First-principles data

At the DFT (PBEsol) level, CrFe2 (Fmmm) (+0.5% biaxial strain in the (001) plane) shows a lattice constant a of 2.874 Å, a lattice constant b of 3.888 Å, a c lattice constant of 11.73 Å, a density ρ of 8.297 g cm⁻³, a mean nearest-neighbour distance of 2.417 Å and a minimum first-shell coordination distance d_min of Cr of 2.417 Å.

According to PBE+D3(BJ), W₃MoS₄Se₄ (Cm) (+0.8% (100) biaxial strain) has a lattice constant a of 25.54 Å, a lattice constant b of 3.242 Å, a c lattice constant of 5.602 Å, a density ρ of 7.977 g cm⁻³, a mean nearest-neighbour distance of 2.450 Å and a minimum first-shell coordination distance d_min of S of 2.401 Å.